compound; system; method; Wiberg bond order from Cu to the ligand's carbonyl O; lowest Wiberg bond order from Cu to water; highest Wiberg bond order from Cu to water
aqueous [Cu(C5HF6O2)(H2O)4]⁺ ion; "octahedral, doublet, ligand bound by 2 carbonyl O; ligand, in any protonation state: hexafluoroacetylacetonate"; ωB97M-V/SMD//B3LYP-D4 with no outer waters; 0.21; 0.07; 0.16